Simulation summary

| Compound | System | Theory | Remark | XPS chemical shift of Hf 4f7/2 from the substrate component [eV] | Initial-state contribution to the substrate-referenced hafnium 4f7/2 binding-energy shift [eV] | Relaxation contribution to the Hf 4f7/2 chemical shift with respect to the substrate peak [eV] |
|---|---|---|---|---|---|---|
| bare m-HfO2(-111) surface | surface Hf atom (bonded to 6 O, and to C of the adsorbate; 0.8 Å below the adsorbate-free surface's top heavy atom) beside intact adsorbed AlEt3, surface coverage 0.76 nm⁻² | r2SCAN ΔSCF on r2SCAN+rVV10 geometries | its lab check passed, but had no case like this; less sure for a transition metal in a compound | 0.04 | 0.05 | -0.01 |